Calculated properties

Task: estimate the rev-vdW-DF2 result for one Co dopant at a first-layer Cu lattice site of the Cu(111) slab (remark: this method missed its lab check on pure metals; reference state: its moment differs between functionals, so its structure may too).
Answer: energy of segregation from the corresponding site 4.1 Å deep to this site (negative if favorable) 0.36 eV

Task: estimate the HSE06 hybrid DFT result for a substitutional Ca impurity at the Al site paired with a substitutional Sc impurity at the Al site in AlN (charge +1, spin 1, about Cs symmetry, nucleus: N with 3 Al at 1.90 to 1.94 Å and 1 Ca at 2.22 Å, with the most spin, mean of 2 alike).
Answer: a_iso(¹⁴N) 11.6 MHz, dipolar hyperfine coupling T of ¹⁴N (A∥ = A_iso + 2T) 17.9 MHz, ¹⁴N nuclear quadrupole coupling constant 5.20 MHz, η_Q 0.02, N↑ − N↓ in the atom's Voronoi cell 0.755 electrons and integrated s spin density inside the atomic PAW sphere 0.018 electrons

Task: estimate the r2SCAN meta-GGA result for an isolated 1.16 nm thick (0001) slab of Al3Ir (P6_3/mmc, No. 194) (9 atomic layers, both faces Al-terminated and cut 1.32 Å above the next Al/Ir layer, 300 K, current along [11-20]) (remark: not checked against measurements; magnetic here, unlike the bulk, perhaps spuriously).
Answer: ballistic-limit G/W 5.83 G₀/nm, ballistic conductance per unit area 0.389 ×10¹⁵ S/m², ballistic G/A as a fraction of the bulk value 1.66, conductivity normalised by its bulk value at the same constant τ 2.06 and majority-spin fraction of the ballistic conductance 67 %

Task: estimate the r²SCAN+rVV10 result for the ligand transfer O* + COF2 → O-COF* + F*, which hands F to a top In atom (originally bonded to 5 O) on bare bixbyite In2O3(111) surface (1.78 nm² cell) (remark: not checked against measurements; a barrierless path may exist; a higher saddle may lie on the way; the saddle covers only a later part of the step; the saddle covers only part of the step).
Answer: reverse barrier 0.01 eV

Q: What does detailed balance with unit sticking on r²SCAN+rVV10//rev-vdW-DF2 give for AlH2(N(CH3)2) adsorbed on Al-terminated D023-ZrAl3(110) (remark: the same calculation in rev-vdW-DF2 missed its lab check on binding energies)?
A: The log10 k_des(200 °C) in s⁻¹ is -10.7, the log10 k_des(300 °C) in s⁻¹ is -5.7 and the log10 k_des(400 °C) in s⁻¹ is -2.3.

Q: What does rev-vdW-DF2 give for the CHCCCHC adsorbate on Ir(100)?
A: The shortest adsorbate-to-substrate C–Ir bond distance is 1.95 Å, the largest C-C bond length inside the adsorbate is 1.46 Å and the C-H bond length of the adsorbed species is 1.09 Å.

Q: What does r²SCAN+rVV10 give for rock-salt ZnO with 1 Be for Zn in 16 formula units (stress-free, space group R3m) (remark: not checked against measurements)?
A: The mean bond distance around Zn is 2.123 Å, the shortest Zn–X bond (X = any bonded atom) is 2.040 Å, the Zn-site ECoN is 5.9, the largest deviation of Zn from its ideal lattice site is 0.12 Å, the mean bond distance around Be is 1.615 Å and the shortest Be–X bond (X = any bonded atom) is 1.615 Å.

Task: estimate the binary-encounter-Bethe (BEB) theory on G0W0 levels//ωB97X-D3(BJ) result for gaseous TiF3(NH2) (name: amidotrifluorotitanium) (remark: not checked against measurements).
Answer: peak electron-impact TICS 9.38 Å² and electron energy at the ionization cross section maximum 104 eV

Q: What does r²SCAN+rVV10 on rescaled r²SCAN geometries give for oxygen trapped by the nitrogen vacancy in NZr (Fm-3m, No. 225) (O next to 6 Zr, including the vacancy's formation, O taken from H2O with release of H2, removed N referred to the pure element) (remark: not checked against measurements)?
A: The solution energy without ZPE correction is 1.10 eV and the energy of dissolution (r2SCAN ZPVE included) is 0.86 eV.

Q: What does HSE06 hybrid DFT give for a regular Si-O bond near the interface of HfO2/SiO2 on Si0.75Ge0.25(001) strained to Si (1.7 Å into the amorphous SiO2 from interface 1, the upper (001) face of Si0.75Ge0.25 against SiO2, total charge 0, reaction: among the atoms of Si-O + H2O, a step that breaks Hf-O and O-H and forms O-H and Si-O) (remark: one path at one site in one model; a more direct path may be much lower; an end point may not be fully relaxed; not checked against measurements)?
A: The E_a,fwd is 3.00 eV and the reverse barrier is 0.59 eV.

Q: What does HSE06 hybrid DFT give for a substitutional Al impurity at the Hf site paired with a missing O atom in o-HfO2 (Pca2_1, No. 29) (charge 0, spin 1/2, on the O site with 4 Hf at a mean 2.18 Å, about C1 symmetry, nucleus: O with 4 Hf at 2.12 to 2.22 Å, 2.21 Å from the atom with the most spin) (remark: the electron may be partly the host's own)?
A: The ¹⁷O isotropic hyperfine coupling constant is -14.1 MHz, the ¹⁷O dipolar hyperfine coupling T (A∥ = a_iso + 2T) is -3.86 MHz, the C_Q(¹⁷O) is -1.44 MHz, the η_Q is 0.33, the N↑ − N↓ in the atom's Voronoi cell is 0.060 electrons and the integrated s spin density inside the atomic PAW sphere is 0.002 electrons.

Q: What does RPBE ΔSCF on r²SCAN+rVV10 geometries give for a surface Al atom (bonded to 6 Ru and 3 Al, and to Co of the adsorbate; level with the adsorbate-free surface's top heavy atom; one of 2 alike) beside intact adsorbed CoCp2 on clean (110) surface of RuAl (coverage 1.00 per nm²) (remark: its lab check passed, but had no case like this; partly dissociated, with a bond stretched by over 18%; may be in another magnetic state; at best metastable, as a reacted form is lower)?
A: The aluminum 2p3/2 core-electron binding energy shift (ΔCEBE) from the same level in the substrate is 0.04 eV.

Q: What does HSE06 on r²SCAN geometries give for an O atom (bonded to 2 In and 1 Ga; 3.21 Å from the defect) at an O vacancy holding two H (charge +2; as one H on metal and a hydroxyl; the missing O was bonded to 2 In and 2 Zn; nearest metals In at 2.1 Å, In at 2.1 Å, Zn at 2.2 Å, Zn at 2.5 Å and Ga at 3.4 Å) in InGaZnO4 (amorphous, quench rate = 3 K/ps) (remark: such values missed their lab check; a learned potential made the glass)?
A: The ¹⁷O C_Q is 4.04 MHz.

Task: estimate the RPBE result for Ar in an interstitial position in Co (Fm-3m, No. 225) (ferromagnetic, most stable site, Ar next to 4 Co).
Answer: ħω_min of the three Ar normal modes (frozen host) 42 meV, intermediate ħω of the three localized Ar modes in a rigid host lattice 42 meV and highest of the three localised-mode energies of argon (frozen host) 42 meV

Task: estimate the r²SCAN on HSE06 geometries result for a substitutional Cu impurity at the Sn site in rutile O2Sn (P4_2/mnm, No. 136) (charge 0, spin 3/2, about C2v symmetry, nucleus: Sn with 6 O at 2.05 to 2.08 Å, 3.69 Å from the atom with the most spin, mean of 4 alike) (remark: the ground state is unsure).
Answer: N↑ − N↓ in the atom's Voronoi cell 0.001 electrons

Q: What does DFT (PBEsol) give for the band of the scissor of GeH2 bonded to Ge (mixed with the scissor of GeH2 bonded to two Ge; one mode per cell) at the reacting site after the step Ge2H6(g) → Ge2H5* + H* (at the two atoms of one dimer (bare Si and bare Ge)) on clean (2 × 1) Si(001) surface (2.4 nm² cell) (remark: not checked against measurements; the product may have lower forms; rough, from few k-points)?
A: The in-plane infrared intensity I_x + I_y per cell is 210 km/mol.

Task: estimate the DLPNO-CCSD(T)/CBS//B3LYP-D4 plus ωB97M-V/SMD solvation result for the rupture of the Ge–O linkage of GeH3-OH by HF acting together with H3O⁺ in water (3 further explicit waters, etchant at 1 mol/L, its parts already together, associative path) (remark: this method missed its lab check).
Answer: free energy of the pre-reaction complex with respect to the isolated reactants at 25 °C 9.4 kJ mol⁻¹

Q: What does BEEF-vdW on rev-vdW-DF2 geometries give for an ordered monolayer of the carboxylic acid C12H22O2 (R-COOH → RCOO* + ½ H2, R = undec-10-enyl) on bare Al(111) (3.63 molecules per nm², 1 per cell) (remark: not checked against measurements)?
A: The work function Φ of the uncoated substrate is 4.29 eV.

Task: estimate the PBEsol on rescaled r²SCAN geometries result for chlorine trapped by the boron vacancy in B2Zr (P6/mmm, No. 191) (Cl next to 3 B and 6 Zr, including the vacancy's formation, Cl taken from HCl with release of H2, removed B referred to the pure element) (remark: not checked against measurements).
Answer: solution energy without ZPE correction 8.27 eV and energy of dissolution (r2SCAN ZPVE included) 8.26 eV

Task: estimate the harmonic transition-state theory on optB88-vdW//rev-vdW-DF2 result for the dissociation of adsorbed Ni(CO)4 into adsorbed Ni(CO)3 and CO on the Al/Ni-terminated NiAl(110) surface bearing 2.1 CH3CH(CH2)CH3 per nm² (0.94 nm² cell) (remark: the same calculation in rev-vdW-DF2 missed its lab check on clean surfaces' barriers; an adsorbed state may be short-lived; no saddle, as the path falls straight to the products; may be too fast, as any rise to the separated fragments isn't counted).
Answer: log10 of the forward rate constant in s⁻¹ at 200 °C 12.3, log10 of the forward rate constant in s⁻¹ at 300 °C 12.4 and log10 of the forward rate constant in s⁻¹ at 400 °C 12.5

Task: estimate the ωB97X-D3(BJ) result for gaseous RhH(GeH3)Cl(CO)2.
Answer: μ_tot 4.01 D

Q: What does r²SCAN-D4 on a saddle from the learned potential OrbMol-v2 give for the gas-phase oxidative addition Ir(EtCp)(CO) + NH3 → IrH(EtCp)(NH2)(CO) (remark: not checked against measurements; DFT didn't confirm this saddle; strong spin-orbit coupling is left out)?
A: The electronic energy of the transition state with respect to the separated reactants, triplet pathway is 129.2 kJ mol⁻¹.

Q: What does r2SCAN meta-GGA give for a substitutional Mg impurity at the Ga site paired with H in an interstitial position in AsGa (charge 0, Cs symmetry, local vibrational mode: the 5th highest of 5, shared by the defect's Mg and H) (remark: the cell may be too small)?
A: The fractional contribution of the defect's hydrogen atom to the kinetic energy of the mode is 0.52, the fractional contribution of the defect's magnesium atom to the kinetic energy of the mode is 0.25, the KE(As)/KE(mode) for As at 2.47 Å from defect Mg (higher ratio of 2 such atoms) is 0.06, the fractional contribution to the mode's kinetic energy from the smaller contributor of 2 arsenic atoms 2.47 Å from the defect's magnesium is 0.06 and the vibration angle of the defect's H atom from a ⟨110⟩ direction is 0 °.

Task: estimate the PBEsol ΔSCF on r²SCAN+rVV10 geometries result for a C atom (in C8H13Pt; bonded to H and 2 C; C-C 1.37 to 1.42 Å) of reacted Pt(MeCp)Me3 (split into C8H13Pt (on Ge and Si) and CH3 (on Si)) on p(2×2) asymmetric-dimer phase of clean Si0.5Ge0.5(100) (coverage 0.82 per nm²) (remark: not checked against measurements; one random arrangement of the alloy; other products may be lower; less sure, as electrons probably drifted into a level that the hole pulls down).
Answer: core-level C 1s binding-energy shift (relative to C bonded to H, 2 C and Pt in gaseous Pt(MeCp)Me3, C-C 1.43 Å, C-Pt 2.33 Å) -0.82 eV